NaLi<sub>5</sub>O<sub>6</sub> (space group Cm) by DFT-LDA (remark: doubtful: it includes the strain energy of another functional's geometry) -> ΔH<sub>mix</sub> relative to LiO (C2/m) and NaO (C2/m) 18.17 meV/atom